Calculated properties

r²SCAN gives NiCu3 (space group Pm-3m) a strongest Raman line efficiency of 0 ×10⁻⁹ per cm per sr and a total Raman efficiency of 0 ×10⁻⁹ per cm per sr.
r²SCAN predicts that Dy3InN (space group Pm-3m) has a strongest Raman line efficiency of 0 ×10⁻⁹ per cm per sr and a total Raman efficiency of 0 ×10⁻⁹ per cm per sr.
r²SCAN predicts that B2 FeCo has a strongest Raman line efficiency of 0 ×10⁻⁹ per cm per sr and a total Raman efficiency of 0 ×10⁻⁹ per cm per sr.
r²SCAN gives Ti3VN4 (space group Pm-3m) a strongest Raman line efficiency of 0 ×10⁻⁹ per cm per sr and a total Raman efficiency of 0 ×10⁻⁹ per cm per sr.
r²SCAN predicts that Tm3PbC (space group Pm-3m) has a strongest Raman line efficiency of 0 ×10⁻⁹ per cm per sr and a total Raman efficiency of 0 ×10⁻⁹ per cm per sr.
r²SCAN gives L12 hafnium trialuminide a strongest Raman line efficiency of 0 ×10⁻⁹ per cm per sr and a total Raman efficiency of 0 ×10⁻⁹ per cm per sr.
r²SCAN gives Hf3NbO (space group Pm-3m) a strongest Raman line efficiency of 0 ×10⁻⁹ per cm per sr and a total Raman efficiency of 0 ×10⁻⁹ per cm per sr.
r²SCAN+U gives cubic SrVO3 (space group Pm-3m) a strongest Raman line efficiency of 0 ×10⁻⁹ per cm per sr and a total Raman efficiency of 0 ×10⁻⁹ per cm per sr.
r²SCAN gives CoPt7 (space group Fm-3m) a strongest Raman line efficiency of 0 ×10⁻⁹ per cm per sr and a total Raman efficiency of 0 ×10⁻⁹ per cm per sr.
r²SCAN gives VRh3 (space group Pm-3m) a strongest Raman line efficiency of 0 ×10⁻⁹ per cm per sr and a total Raman efficiency of 0 ×10⁻⁹ per cm per sr.
r²SCAN predicts that CsCl-type RuGa has a strongest Raman line efficiency of 0 ×10⁻⁹ per cm per sr and a total Raman efficiency of 0 ×10⁻⁹ per cm per sr.
r²SCAN gives L12 VCo3 a strongest Raman line efficiency of 0 ×10⁻⁹ per cm per sr and a total Raman efficiency of 0 ×10⁻⁹ per cm per sr.
r²SCAN predicts that antiperovskite Sc3AlC (space group Pm-3m) has a strongest Raman line efficiency of 0 ×10⁻⁹ per cm per sr and a total Raman efficiency of 0 ×10⁻⁹ per cm per sr.
r²SCAN gives HfRh3B (space group Pm-3m) a strongest Raman line efficiency of 0 ×10⁻⁹ per cm per sr and a total Raman efficiency of 0 ×10⁻⁹ per cm per sr.
r²SCAN gives LaIn3 (space group Pm-3m) a strongest Raman line efficiency of 0 ×10⁻⁹ per cm per sr and a total Raman efficiency of 0 ×10⁻⁹ per cm per sr.
r²SCAN gives rock-salt MgS (space group Fm-3m) a strongest Raman line efficiency of 0 ×10⁻⁹ per cm per sr, a total Raman efficiency of 0 ×10⁻⁹ per cm per sr and a mean electronic permittivity of 4.90. When it is measured, the electronic permittivity is 5.1 (rock salt).
r²SCAN gives CsCl-type RhIn a strongest Raman line efficiency of 0 ×10⁻⁹ per cm per sr and a total Raman efficiency of 0 ×10⁻⁹ per cm per sr.
r²SCAN predicts that L10 TiGa (space group P4/mmm) has a strongest Raman line efficiency of 0 ×10⁻⁹ per cm per sr and a total Raman efficiency of 0 ×10⁻⁹ per cm per sr.
r²SCAN predicts that Co3ZnC (space group Pm-3m) has a strongest Raman line efficiency of 0 ×10⁻⁹ per cm per sr and a total Raman efficiency of 0 ×10⁻⁹ per cm per sr.
r²SCAN predicts that L12 MnNi3 (space group Pm-3m) has a strongest Raman line efficiency of 0 ×10⁻⁹ per cm per sr and a total Raman efficiency of 0 ×10⁻⁹ per cm per sr.
r²SCAN gives CsCl-type TbCd a strongest Raman line efficiency of 0 ×10⁻⁹ per cm per sr and a total Raman efficiency of 0 ×10⁻⁹ per cm per sr.
r²SCAN gives ZrTiN2 (space group P4/mmm) a strongest Raman line efficiency of 0 ×10⁻⁹ per cm per sr and a total Raman efficiency of 0 ×10⁻⁹ per cm per sr.
r²SCAN gives Sc3CSb (space group Pm-3m) a strongest Raman line efficiency of 0 ×10⁻⁹ per cm per sr and a total Raman efficiency of 0 ×10⁻⁹ per cm per sr.
r²SCAN predicts that L10 MnGa (space group P4/mmm) has a strongest Raman line efficiency of 0 ×10⁻⁹ per cm per sr and a total Raman efficiency of 0 ×10⁻⁹ per cm per sr.